First-principles data

[mBEEF] LaLuCN2O2 (space group P3m1): formation energy per atom = -2.33 eV atom⁻¹
[HSE06 hybrid DFT] Mg5PdIn (space group P4/mmm): formation energy per atom = -0.33 eV atom⁻¹
[GAM] As1 K2 Sb1 Zn2 (space group P6̄m2): formation energy per atom = -0.24 eV atom⁻¹
[DFT-LDA] Ga2 In1 P1 Sb2 (space group Cmc2₁) (remark: doubtful: it includes the strain energy of another functional's geometry): formation energy per atom = -0.15 eV atom⁻¹
[DFT (PBEsol)] Br1 Cl3 In2 Se1 (space group Fmm2): formation energy per atom = -0.56 eV atom⁻¹
[DFT (PBEsol)] Nb2PtAl3 (space group Cmmm): formation energy per atom = -0.57 eV atom⁻¹
[HSE06 hybrid DFT] S4 Ta1 W2 (space group C2/m): formation energy per atom = -0.64 eV atom⁻¹
[DFT (PBEsol)] Au2 Ba1 Mg1 Sn1 (space group I4̄m2): formation energy per atom = -0.64 eV atom⁻¹
[r2SCAN meta-GGA] Mn1 Ni1 Ta1 Ti1 (space group F4̄3m): formation energy per atom = -0.16 eV atom⁻¹
[r2SCAN meta-GGA] C6 Cr1 Si4 Ti1 (space group Pmm2): formation energy per atom = -0.16 eV atom⁻¹
[HSE06 hybrid DFT] In1 Si2 (space group R3̄m): formation energy per atom = 0.28 eV atom⁻¹
[GAM] Cd1 Cu2 In2 Se5 (space group Cm): formation energy per atom = -0.35 eV atom⁻¹
[MACE-MPA-0 (machine-learned potential)] PtAu3 (space group P-6m2): formation energy per atom = 0.04 eV atom⁻¹
[PET-MAD-S 1.6 (machine-learned potential)] S1 Te7 W4 (space group P3m1) (remark: doubtful: it includes the strain energy of another functional's geometry): formation energy per atom = -0.14 eV atom⁻¹
[r2SCAN+SOC] Al1 La1 Te2 (space group Pm): formation energy per atom = -1.22 eV atom⁻¹
[PET-OMat-S (machine-learned potential)] CuAl7 (space group Fm-3m): formation energy per atom = -0.01 eV atom⁻¹
[r2SCAN+rVV10] O3 Sb1 Sr1 (space group R3̄) (remark: doubtful: it includes the strain energy of another functional's geometry): formation energy per atom = -2.32 eV atom⁻¹
[r2SCAN+rVV10] Bi1 Mn2 O6 Y1 (space group R3): formation energy per atom = -2.40 eV atom⁻¹
[HSE06 hybrid DFT] Pt2SiGe2 (space group Cm): formation energy per atom = -0.31 eV atom⁻¹
[rVV10] Ga2 In2 S3 Se1 (space group R3m): formation energy per atom = -0.62 eV atom⁻¹
[SG4] As2 Be2 Ge1 P2 Sn1 (space group C2): formation energy per atom = -0.17 eV atom⁻¹
[r2SCAN meta-GGA] Ba2Mg3In (space group R-3m): formation energy per atom = -0.24 eV atom⁻¹
[DFT-LDA] Ca1 Cl1 N1 Sr1 (space group P3̄m1): formation energy per atom = -2.03 eV atom⁻¹
[r2SCAN meta-GGA] CaSiF6 (space group R-3): formation energy per atom = -3.77 eV atom⁻¹; vs observed: CaSiF6 (tetragonal): formation enthalpy = -2824 kJ/mol, or -3.659 eV/atom (298.15 K)
[DFT (PBEsol)] LuInSe2 (space group Amm2): formation energy per atom = -1.09 eV atom⁻¹
[AM05] Ba1 Pt1 Sn3 (space group I4mm): formation energy per atom = -0.72 eV atom⁻¹
[r2SCAN meta-GGA] titanium nickelide (TiNi) (space group P4/nmm): formation energy per atom = -0.28 eV atom⁻¹; vs observed: TiNi (phase not stated): formation enthalpy = -67 kJ/mol (298 K)
[r2SCAN meta-GGA] Cu1 Ga1 Se1 Te1 (space group I2₁2₁2₁): formation energy per atom = -0.44 eV atom⁻¹
[DFT-LDA] Ag1 Ni4 Zr1 (space group F4̄3m): formation energy per atom = -0.40 eV atom⁻¹
[r2SCAN meta-GGA] Cd4 S2 Te3 Zn1 (space group R3m): formation energy per atom = -0.64 eV atom⁻¹
[PET-OMat-S (machine-learned potential)] IrRh7 (space group Fm-3m): formation energy per atom = -0.01 eV atom⁻¹
[WC] Cd2Zn3Se3Te2 (space group R3m) (remark: doubtful: it includes the strain energy of another functional's geometry): formation energy per atom = -0.43 eV atom⁻¹